First-principles data

rev-vdW-DF2 run on Hf(CH3NCH2)(N(CH3)2) adsorbed on Hf/N-terminated HfN(100) (remark: the program warned about an electronic state) finished: shortest bond from adsorbate Hf to surface N = 2.15 Å, shortest bond from adsorbate Hf to surface Hf = 3.14 Å, shortest bond from adsorbate C to surface Hf = 2.40 Å, shortest bond from adsorbate N to surface Hf = 2.36 Å, Hf-C bond length within the adsorbate = 2.49 Å, longest Hf-N bond length within the adsorbate = 2.22 Å
vdW-DF2 run on Hf(OMe)4 adsorbed on TiN(111), with a full layer of NH in the places of the next N, coverage 1.08 per nm², intact (remark: an idealized termination) finished: shortest bond from adsorbate Hf to surface N = 2.25 Å